Relaxed structures from a DFT study of Ag on Al's site in ScAl7N8 (Cm)

They can include metastable forms and reference structures, such as a clean host or a free molecule. Learned potentials proposed many of the starting structures, and made any amorphous part.

A periodic cell (AgAl27N32Sc4, charge +4), relaxed in r2SCAN with forces of up to 0.89 eV/Å left:
64
Lattice="-5.0116 6.3218 5.4805 5.0116 6.3218 -5.4805 -5.0257 6.3218 -5.484" pbc="T T T"
Al 0.019 11.045 -8.027
Al -2.487 9.412 -7.257
N -0.622 9.452 -7.336
Al -2.427 12.663 -7.264
N -0.544 12.628 -7.241
Al -4.972 9.467 -5.457
N -2.963 12.641 -5.459
Al -4.981 15.73 -5.507
N -3.014 15.79 -5.453
N -3.149 6.315 -5.447
Sc 4.732 6.381 -5.41
Sc -0.011 9.387 -5.393
N 2.072 9.448 -5.449
N -3.057 9.477 -5.443
Sc -5.032 12.651 -5.401
Ag 0.466 6.258 -4.913
Al -2.436 11.066 -4.568
Al -2.433 14.2 -4.557
Al -2.591 7.853 -4.482
Al 2.64 7.979 -4.451
N -5.622 10.946 -4.489
N -0.58 11.137 -4.519
N -5.635 14.338 -4.497
N -5.534 8.083 -4.375
N -5.329 17.216 -4.402
N -0.751 7.809 -4.345
Al -4.812 10.628 -2.931
Al -4.87 14.482 -2.867
Al -0.007 10.97 -2.782
N 2.019 4.72 -2.706
Al 0.013 7.876 -2.659
N 1.935 7.881 -2.691
N -3.034 11.034 -2.706
N -3.026 14.206 -2.708
N -3.08 4.713 -2.646
Al -4.961 7.847 -2.622
N -3.094 7.894 -2.638
Al 0.199 4.762 -2.397
N -0.393 12.652 -2.001
N -5.606 12.851 -1.999
N -0.596 6.284 -1.881
Al -2.365 12.614 -1.878
Al -2.437 3.161 -1.777
N -0.527 3.167 -1.832
Al -2.491 6.305 -1.795
N -5.614 9.434 -1.828
Al -2.437 9.438 -1.761
Al -7.525 9.478 -1.821
N -0.547 9.466 -1.787
Al -8.267 12.617 -1.82
N -5.807 12.137 -1.131
N -2.488 12.578 0.042
Al -4.955 6.33 0.058
N -3.016 6.312 0.051
N -2.986 9.505 0.057
Sc -5.067 9.668 0.077
N -5.565 7.909 0.924
Al -2.488 4.718 0.967
Al -2.496 7.898 0.963
Al -2.266 10.945 1.01
Al -8.237 11.055 0.987
Al -4.988 7.973 2.673
N -3.115 4.687 2.759
N -3.094 7.908 2.762

A periodic cell (AgAl27N32Sc4, charge +3, atomic moments summing to 0.7 μB), relaxed in r2SCAN with forces of up to 0.73 eV/Å left:
64
Lattice="-5.0116 6.3218 5.4805 5.0116 6.3218 -5.4805 -5.0257 6.3218 -5.484" pbc="T T T"
Al 0.013 11.025 -8.031
Al -2.482 9.408 -7.263
N -0.623 9.429 -7.343
N -0.541 12.631 -7.255
Al -2.424 12.668 -7.265
N 2.069 9.444 -5.456
N -3.055 9.478 -5.455
N -2.964 12.646 -5.461
Al -4.989 15.719 -5.476
N -3.018 15.795 -5.455
N -3.162 6.326 -5.434
Sc 4.732 6.376 -5.435
Sc -0.017 9.402 -5.398
Al -4.965 9.464 -5.445
Sc -5.037 12.65 -5.412
Ag 0.485 6.325 -4.859
Al -2.442 11.063 -4.562
Al -2.582 7.865 -4.48
Al 2.644 7.975 -4.46
N -5.62 10.938 -4.528
N -0.579 11.156 -4.52
Al -2.44 14.208 -4.546
N -5.641 14.32 -4.472
N -5.538 8.067 -4.395
N -5.339 17.218 -4.401
N -0.757 7.883 -4.311
Al -4.883 10.829 -2.876
Al -0.004 10.988 -2.775
Al -4.934 14.338 -2.785
N 2.019 4.721 -2.705
N 1.938 7.888 -2.689
N -3.027 11.026 -2.722
N -3.044 14.197 -2.707
N -3.082 4.708 -2.648
Al -4.96 7.875 -2.643
N -3.095 7.888 -2.64
Al 0.01 7.903 -2.646
Al 0.2 4.751 -2.387
N -5.454 12.548 -2.071
N -0.417 12.658 -2.014
N -0.598 6.284 -1.896
N -5.606 9.453 -1.872
Al -2.375 12.607 -1.886
Al -2.446 3.144 -1.788
N -0.529 3.158 -1.835
Al -2.499 6.305 -1.803
Al -2.453 9.45 -1.778
Al -7.513 9.483 -1.826
N -0.548 9.481 -1.76
Al -8.157 12.617 -1.808
N -5.777 12.107 -0.982
N -3.021 6.315 0.045
N -2.998 9.51 0.049
Sc -5.093 9.719 0.027
N -2.486 12.574 0.037
Al -4.964 6.35 0.05
N -5.57 7.937 0.912
Al -2.481 4.715 0.95
Al -2.502 7.906 0.955
Al -2.277 10.947 1.002
Al -8.248 11.06 0.984
N -3.109 4.691 2.749
Al -4.983 7.963 2.664
N -3.091 7.903 2.758

A periodic cell (AgAl27N32Sc4, charge +2, atomic moments summing to 1.5 μB), relaxed in r2SCAN with forces of up to 0.14 eV/Å left:
64
Lattice="-5.0116 6.3218 5.4805 5.0116 6.3218 -5.4805 -5.0257 6.3218 -5.484" pbc="T T T"
Al -0.006 11.069 -8.208
N -0.643 9.488 -7.427
Al -2.526 9.477 -7.325
Al -2.444 12.642 -7.287
N -0.538 12.642 -7.289
Al -2.526 15.807 -7.325
N 1.985 6.32 -5.475
Al -5.004 9.458 -5.468
N -3.059 9.477 -5.471
Sc 0.014 9.514 -5.502
N 2.074 9.465 -5.481
Sc -5.053 12.642 -5.452
N -2.981 12.642 -5.476
Al -5.004 15.826 -5.469
N -3.059 15.807 -5.471
Al -2.471 11.078 -4.552
Al -2.472 14.206 -4.552
N -5.588 7.928 -4.523
Al 2.554 7.919 -4.524
Al -2.497 7.954 -4.486
N -5.632 10.93 -4.517
N -0.592 11.158 -4.5
N -5.632 14.354 -4.517
N -5.588 17.356 -4.523
N -0.64 7.98 -4.331
Al -4.955 10.966 -2.797
Al -4.955 14.318 -2.797
N -3.111 4.733 -2.707
N 1.958 4.759 -2.715
Al -5.017 7.893 -2.727
N -3.111 7.908 -2.707
N 1.958 7.881 -2.716
N -3.069 11.035 -2.734
Al 0.003 11.071 -2.74
N -3.069 14.249 -2.734
Al 0.077 4.756 -2.631
Al 0.077 7.884 -2.631
N -5.583 12.642 -2.16
N -0.624 6.32 -1.91
N -5.655 9.475 -1.947
Al -7.468 12.642 -1.935
Al -2.528 12.642 -1.871
N -0.635 12.642 -1.893
N -0.531 3.147 -1.811
Al -2.439 3.163 -1.824
Al -2.517 6.32 -1.822
Al -2.439 9.477 -1.824
N -0.531 9.494 -1.812
Al -4.977 6.32 0.03
N -3.025 6.32 0.032
Sc -4.997 9.448 -0.021
N -2.937 9.498 0
Sc -9.866 12.642 -0.032
N -7.701 12.642 -0.016
Ag -5.194 12.642 -0.048
Al -2.484 4.715 0.942
Al -2.485 7.926 0.942
N -5.604 7.804 0.981
Al -7.509 11.008 0.994
Al -2.457 11.043 0.956
N -5.651 10.982 1.149
Al -5.009 7.891 2.74
N -3.104 4.747 2.756
N -3.104 7.894 2.755
